Computed values

hybrid DFT (HSE06) predicts that Co substituting for Ni in PdNi2S4 [I41/amd] (1 in 8) has an electronic DOS in a window of about ±0.4 eV centered on the Fermi energy of 0.236 states/eV per atom.